Computed values

cubic Cs2SiF6 (cesium hexafluorosilicate) (No. 225), under uniaxial strain of +1% in the [111] direction by PET-MAD-S 1.6 (machine-learned potential) -> E(ε) − E(0) 0.109 meV atom⁻¹, σ_uniaxial (tensile > 0) 0.194 GPa
Li2TaNbO6 (R3), +4.5% uniaxial strain along [1-100], other dimensions held by PET-OMAD-S+D3(BJ) (machine-learned potential) -> E(ε) − E(0) 13.05 meV atom⁻¹, σ_uniaxial (tensile > 0) 8.499 GPa
rhombohedral Bi2Te3 (bismuth telluride) (No. 166), biaxial ε∥ = +0.8%, (0001) plane by GFN1-xTB (tight binding) -> E(ε) − E(0) 0.524 meV atom⁻¹, average in-plane stress (σxx + σyy)/2 (tensile > 0) 0.336 GPa
Nb3VC3Si (P3m1), -3% uniaxial strain along [1-100] by PET-OMAD-S (machine-learned potential) -> E(ε) − E(0) 8.923 meV atom⁻¹, σ_uniaxial (tensile > 0) -8.238 GPa